First-principles data

bare Ru(0001) surface, band of the antisymmetric Mo-Cl stretch of Cl bonded to Mo and Ru (one mode per cell) at the reacting site after the step MoCl3* → MoCl2* + Cl* (earlier: MoCl5 dissociates at its bond to Cl, then the fragment gives Cl to the face), 1.0 nm² cell / rev-vdW-DF2 (remark: other bonds also changed, which the equation doesn't show; the product may have lower forms) / mean length of the stretching bonds 2.354 Å